Calculated properties

We ran r²SCAN on TiMo₃ in Fm-3m and found that its density is 8.931 g/cm³, its mean distance to the nearest neighbour is 2.727 Å, its lattice constant a is 6.297 Å, its mean distance from Mo to its 8 nearest neighbours is 2.727 Å and its mean distance from Ti to its 8 nearest neighbours is 2.727 Å.
We ran GGA-PBEsol on Ag12Al5Ga in P-62m and found that its formation energy is -0.11 eV/atom.